First-principles data

| compound | space group | system | theory | EA [eV] |
|---|---|---|---|---|
| LiBaGaP2 | C2/m | (100) surface, 10.8 Å film | DFT (r2SCAN) | 2.53 |
| YAlO3 | Pnma | (001) surface, 5.2 Å film | BEEF-vdW | 2.78 |
| sodium strontium oxide (Na2SrO2) | P-3m1, no. 164 | (11-20) facet, thickness t = 5.6 Å | r2SCAN+D3(BJ)-ATM | 1.62 |
| half-Heusler HfRhAs | F-43m | (110) surface, 12.7 Å film | hybrid DFT (HSE06) | 3.63 |
| vanadium aluminum fluoride (VAlF5) | Immm, no. 71 | (001) facet, thickness t = 11.3 Å | hybrid DFT (HSE06) | 3.86 |
| sodium metagallate | Pna21, no. 33 | (010) facet, thickness t = 7.2 Å | DFT-PBEsol | 3.39 |
| lutetium titanium oxide (Lu2TiO5) | Cmcm, no. 63 | (001) facet, thickness t = 15.4 Å | r2SCAN+D3(BJ)-ATM | 1.13 |
| sodium lithium telluride (NaLiTe) | P4/nmm, no. 129 | (100) facet, thickness t = 6.7 Å | sX-LDA | 3.12 |
| CaHOAt | C2/m, no. 12 | (010) facet, thickness t = 8.3 Å | DFT-PBEsol | 2.33 |
| potassium lithium oxide (KLiO) | Cmce, no. 64 | (010) facet, thickness t = 9.5 Å | DFT (r2SCAN) | 1.85 |
| beryllium diphosphide | P41212, no. 92 | (001) facet, thickness t = 12.7 Å | MS2 | 3.88 |
| gold indium telluride (AuInTe2) | Pccm, no. 49 | sheet, 1 layer thick | HISS | 3.70 |